Simulation summary

compound, symmetry, case, theory, substitution energy E_sub [eV]
monoclinic intermetallic Pt2Ni3, "C2/m, #12", "Zn_Ni (site 1 of 2), 1 out of 18", GGA-PBE, -0.67